reaction Rh(hfac)(CO)2* → Rh(CF3C(O)CC(CF3)O)(CO)2* + H* on Rh(211) precovered with 1.1 hfac per nm², 1.78 nm² cell, hfac: hexafluoroacetylacetonate; optB88-vdW//rev-vdW-DF2 (remark: the same calculation in rev-vdW-DF2 missed its lab check on clean surfaces' barriers; a lower path, on which other bonds change too, may exist; it binds differently on the clean surface); transition-state energy relative to that on the clean surface, both referenced to the gas phase 1.10 eV
the reaction Ru(Me-amd)2(CO)2* → Ru(Me-amd)(CO)2* + Me-amd* on Ru(0001) precovered with 5.0 O per nm², 1.59 nm² cell, Me-amd: N,N'-dimethylacetamidinate; optB88-vdW//rev-vdW-DF2 (remark: the same calculation in rev-vdW-DF2 missed its lab check on clean surfaces' barriers; the clean surface was searched harder than the layer); transition-state energy relative to that on the clean surface, both referenced to the gas phase 1.11 eV
the reaction Si3H8* → SiH3SiHSiH3* + H* on Co/Si-terminated CoSi(100) precovered with 8.5 Cl per nm², 1.17 nm² cell; RPBE//rev-vdW-DF2 (remark: the surface itself rearranges; the layer rearranges into a higher form than its reference, and a lower one may exist; the barrier may be too low, as DFT didn't follow the whole path; it binds differently on the clean surface; the clean surface's value is doubtful); transition-state energy relative to that on the clean surface, both referenced to the gas phase 4.68 eV
Si3H8* → SiH3SiH2* + SiH3* on Cl-precovered, Si-terminated CoSi2(111) (9.0 Cl/nm²), A = 1.12 nm²; rev-vdW-DF2 (remark: this method missed its lab check on clean surfaces' barriers; the surface itself rearranges; may include a further rebuilding of the surface; only an estimate, as no saddle converged; it binds differently on the clean surface); transition-state energy relative to that on the clean surface, both referenced to the gas phase 2.11 eV
MoOCl4* → MoOCl3* + Cl* on Mo(321) with 7.2 × 10¹⁴ Cl atoms/cm² present beforehand, A = 1.11 nm²; rev-vdW-DF2 (remark: this method missed its lab check on clean surfaces' barriers; the saddle has no imaginary mode on a rigid slab; the layer rearranges into a higher form than its reference, and a lower one may exist); transition-state energy relative to that on the clean surface, both referenced to the gas phase 4.08 eV
hydrogen loss from adsorbed CH3CH2OH (CH3CH2OH* → CH3CH2O* + H*) on the Ir(111) slab carrying 1.9 preadsorbed C5H4Me groups per nm², A = 1.61 nm²; optB88-vdW//rev-vdW-DF2 (remark: the same calculation in rev-vdW-DF2 missed its lab check on clean surfaces' barriers; it binds differently on the clean surface; the clean surface's cell may differ in width); transition-state energy relative to that on the clean surface, both referenced to the gas phase 0.00 eV
splitting of surface-bound WOF4 into adsorbed WOF3 and one fluorine adatom on the silicon-terminated (112) face of tetragonal WSi2 precovered with 7.2 hydrogen atoms per square nanometer, A = 1.24 nm²; r2SCAN+rVV10//rev-vdW-DF2 (remark: the same calculation in rev-vdW-DF2 missed its lab check on clean surfaces' barriers; the barrier may be too high, as the path starts above the reactants' lowest state; the layer rearranges into a higher form than its reference, and a lower one may exist; it binds differently on the clean surface; the clean surface's value is doubtful); transition-state energy relative to that on the clean surface, both referenced to the gas phase 1.03 eV
decomposition of SiHCl3* to SiHCl2* + Cl* on Ni/Si-terminated NiSi(111) preloaded with 1.9 (EtCp)/nm², A = 1.54 nm²; optB88-vdW//rev-vdW-DF2 (remark: the same calculation in rev-vdW-DF2 missed its lab check on clean surfaces' barriers; the layer rearranges into a higher form than its reference, and a lower one may exist; the clean surface was searched harder than the layer; the clean surface's cell may differ in width); transition-state energy relative to that on the clean surface, both referenced to the gas phase 0.15 eV
the reaction HI* → H* + I* on Si-terminated NiSi2(111) precovered with 6.9 I per nm², 1.15 nm² cell; rev-vdW-DF2 (remark: this method missed its lab check on clean surfaces' barriers; the clean surface's value is doubtful); transition-state energy relative to that on the clean surface, both referenced to the gas phase 0.29 eV